Calculated properties

| Formula | Space group | Case | Functional | Calculated band gap [eV] |
|---|---|---|---|---|
| CuPb₂As₃ | Cc | +1.5% biaxial strain in the (010) plane | HSE06 | 0.00 |